First-principles data

GGA-PBE predicts that the ordered Ga0.4Al0.6P0.6As0.4(100) surface (space group Imm2) (4.0-Å-thick slab) has an IP of 5.69 eV. rSCAN predicts that the (111) surface of C (space group Fd-3m) (12.3 Å film, hydrogen-capped) has an IP of 3.64 eV. GGA-PBEsol gives the (11-20) surface of In2Al3As5 (space group R3m) (4.1 Å film) an IP of 5.44 eV. DFT-LDA gives the K2NaAlAs2(010) surface (space group Ibam) (22.7-Å-thick slab) an IP of 2.22 eV. GGA-PBEsol gives the ordered Cd0.5Zn0.5S(11-20) surface (space group P3m1) (3.9-Å-thick slab) an IP of 6.26 eV. PBEsol+D3(BJ) predicts that the In2NP(11-20) surface (space group P3m1) (7.6-Å-thick slab) has an IP of 5.22 eV. DFT-LDA gives the (110) surface of TaC (space group F-43m) (6.7 Å film) an IP of 4.50 eV. vdW-DF2 predicts that the ordered In0.5Ga0.5Sb0.5As0.5(11-20) surface (space group R3m) (6.5-Å-thick slab) has an IP of 4.81 eV. GGA-PBEsol predicts that the neutral Vac_S defect in a sheet of InS (36 atoms/cell) (remark: doubtful) has an IP of 5.96 eV. GGA-PBE predicts that a (110) thin film of BaS (ca. 11 Å thick) has an IP of 3.69 eV. GGA-PBE predicts that the (11-20) surface of Ga4AlSb5 (space group R3m) (6.6 Å film) has an IP of 4.65 eV. GGA-PBEsol predicts that the ZnGeN2(11-20) surface (space group P3m1) (6.4-Å-thick slab) has an IP of 5.39 eV. GGA-PBE gives a freestanding sheet of Ge2Sb2S5 (space group P-3m1) (2L) an IP of 5.37 eV. HSE06@PBE predicts that the wurtzite MgTe(10-10) surface (11.9-Å-thick slab) has an IP of 6.34 eV. GGA-PBEsol predicts that a sheet of HfPtS4 (space group P2/m) (3 layers) (remark: doubtful: the cells may differ in a second way, such as a distortion that only some of them made, so their differences needn't come from the stated change) has an IP of 6.04 eV. PBEsol+D3(BJ) gives the Mg6S3Te2Se(10-10) surface (space group P31m) (19.2-Å-thick slab) an IP of 5.89 eV.